Calculated properties

At the DFT-r2SCAN level, an H atom (of a hydroxyl; nearest O at 0.966 and 2.49 Å; its O has Ga at 1.90 Å (which has 4 O), Zn at 1.99 Å (4 O)) at interstitial H (charge +1; as a hydroxyl; nearest metals Ga at 2.4 Å, Zn at 2.5 Å, Zn at 2.6 Å, Zn at 3.1 Å and Ga at 3.2 Å) in amorphous oxide with a metal composition of In:Ga:Zn = 5:1:3 (remark: such values missed their lab check, which had only other elements; a learned potential made the glass; includes a lasting rearrangement of the glass) shows a nuclear quadrupole coupling constant C_Q of ²H of 0.298 MHz and an asymmetry ηQ of the quadrupole coupling tensor of 0.06.
According to detailed balance with unit sticking on rev-vdW-DF2, adsorbed AlF on Rh(211) (remark: this method missed its lab check on binding energies) has a log10 of the rate constant for desorption in s⁻¹ at 200 °C of -24.2, a log10 of the rate constant for desorption in s⁻¹ at 300 °C of -17.3 and a log10 of the rate constant for desorption in s⁻¹ at 400 °C of -12.4.
According to DFT-r2SCAN, an In atom (bonded to 6 O; 3.36 Å from the defect) (the lower in shift of 2 such) at an O vacancy holding two H (charge 0; as two H on metals; the missing O was bonded to 2 Ga and 1 Zn; nearest metals Ga at 1.9 Å, Zn at 2.1 Å, Ga at 2.2 Å, In at 3.4 Å and Ga at 3.7 Å) in amorphous InGaZnO4 of low density (5.24 g/cm³) (remark: not checked against measurements; a learned potential made the glass; with the core hole its sign may differ) has an initial-state In 1s core-level binding energy shift relative to the In average in the defect-free film of -0.40 eV and a change in the atom's initial-state In 1s binding energy on introducing the defect of 0.00 eV.
At the r2SCAN-D4/SMD//B3LYP-D4 with 12 explicit outer waters level, the aqueous equilibrium [Ni(H2O)6]²⁺ + H2PO2⁻ ⇌ [Ni(H2PO2)(H2O)5]⁺ + H2O (ligand, in any protonation state: hypophosphite) (remark: the same calculation in ωB97M-V/SMD missed its lab check; the method's mean absolute error on like measurements is 1.9 log units) shows a log10 of the association constant at 25 °C of 2.9.
At the transition-state theory on rev-vdW-DF2//r2SCAN+rVV10 level, dicarbonyl(cyclopentadienyl)(ethyl)ruthenium adsorbed on a full inhibitor layer of aniline (bound by aniline → C6H6N* + ½ H2; 1.9 per nm²), less one molecule per cell, on bare (0001) face of ruthenium (1.57 nm² of surface per supercell) (remark: not checked against measurements; with estimated vibrations) shows an Arrhenius activation energy for molecular desorption (250 °C) of 2.74 eV, a log10 of the rate coefficient for molecular desorption in s⁻¹ at 150 °C of -12.7, a log10 of the rate coefficient for molecular desorption in s⁻¹ at 250 °C of -6.5 and a log10 of the rate coefficient for molecular desorption in s⁻¹ at 350 °C of -2.3.
At the r2SCAN+rVV10 level, the reaction OH* + benzotriazole → C6H4N3* + H2O on methylated amorphous SiO2 (a model of SiOCH), with 2.8 Si-CH3 and 1.4 OH per nm² (1.45 nm² cell) (remark: one patch of a glass that a learned potential made; the slab may have a lower form) shows a bond distance of the new Si-N bond in the final state of 1.77 Å.
At the ωB97M-V/SMD//B3LYP-D4 with no outer waters level, [GeCl₂(OH)₃]⁻(aq) (trigonal bipyramidal, S = 0) shows a Ge partial atomic charge (IAO) of 1.51 e, an IAO charge per coordinated Cl (avg.) of -0.55 e, an average OH ligand charge (IAO) of -0.47 e and a most positive IAO partial charge among the hydrogen atoms of 0.401 e.
At the BEEF-vdW on rescaled rev-vdW-DF2 geometries level, substitutional Hf at a lattice site 1.9 Å below the ferromagnetic Co(0001) surface (remark: the same calculation in rev-vdW-DF2 missed its lab check on pure metals) shows an energy to replace one cobalt atom with hafnium, using solid hafnium and ferromagnetic solid cobalt as reservoirs of -0.02 eV and an E_segr from a like site at 4.0 Å depth to this site (negative if exothermic) of -0.09 eV.
According to r2SCAN + defect scattering theory, P incorporated on the Si sublattice in TiSi₂ (Cmcm, #63) (Si (4c), 1NN: Si, 2.38 Å) (remark: not checked against measurements) has a direction-averaged residual resistivity per atomic percent in the dilute limit of 3.32 μΩ cm per at.%, a Δρ0,a/c in the dilute limit of 2.53 μΩ cm per at.%, a b-axis residual resistivity per atomic percent in the dilute limit of 5.46 μΩ cm per at.% and a dilute-limit defect resistivity per at.% for current along c of 1.97 μΩ cm per at.%.
According to PBEsol (partly with r2SCAN force constants) + T-matrix, Y incorporated on the Ga sublattice in GaP (zero net charge) (remark: not checked against measurements; from a small supercell, whose images affect the defect strongly) has a resonance frequency for phonon scattering of 1.7 THz.
At the rev-vdW-DF2 level, the reaction Mo(CH2CHCH2)Cp(CO)2* + H* → MoCp(CO)2* + CH3CHCH2* on Mo(111) (remark: this method missed its lab check; the path may rise further; only an estimate, as no saddle converged) shows a reaction barrier referenced to the separately adsorbed reactants of 0.91 eV.
According to r2SCAN+rVV10, SiH₂Cl₂ on clean In₀.₅Ga₀.₅As(110) (coverage 0.69 per nm², reacted: split into SiH2Cl (on As) and Cl (on Ga), 1 Si-Cl bond opened) (remark: this method missed its lab check; the alloy is an ordered stand-in; other products may be lower) has an energy change on reactive adsorption of the gas-phase molecule (negative if exothermic) of -1.23 eV.
According to DD-r2SCAN, an O monovacancy in monoclinic ZrO₂ (P2₁/c, #14) (lowest formation energy configuration for each q) (remark: not checked against measurements) has a minimum principal component of the elastic dipole tensor for q = 0 (positive = expansive) of -2.3 eV, an intermediate eigenvalue of the elastic dipole tensor in charge state 0 (positive for lattice expansion) of -0.3 eV and a largest principal value of the elastic dipole tensor in charge state 0 (positive for lattice expansion) of -0.1 eV.
According to ωB97M-V//ωB97X-D3(BJ), gas-phase Si₂H₅(NiPr₂) fragmentation yielding NiPr₂ and Si₂H₅ (parent molecule: (diisopropylamino)disilane) (remark: not checked against measurements) has a bond dissociation energy (BDE) at 0 K of 3.67 eV.
At the ωB97M-V//ωB97X-D3(BJ) level, the gas-phase dissociation BMe2(AsH3)⁺ → BMe2 + AsH3⁺ (remark: not checked against measurements) shows a 0 K dissociation energy of 4.88 eV.
At the r2SCAN+rVV10 level, Si(100)-(2×1) passivated with one Cl per dimer atom, in which 3.4 Cl/nm² have been swapped for F (periodic surface cell, 1.18 nm² in area) shows a no. of broken back bonds (whole cell) of 0.0.